First-principles data

the Al(CH3)2* fragmentation step giving Al(CH3)* + CH3* on an Rh(100) slab was studied in rev-vdW-DF2 (remark: this method puts whole depositions too far uphill), where its ΔE_r (each adsorbed species calculated separately) equals -0.72 eV. Within optB88-vdW//rev-vdW-DF2, the reaction HCOOH* → HCO* + OH* on Ir(211) precovered with 1.6 (MeCp) per nm² (slab cell with a surface area of 1.82 nm²) (remark: not checked against measurements) is found to have a ΔE_r (each adsorbed species calculated separately) of -0.85 eV.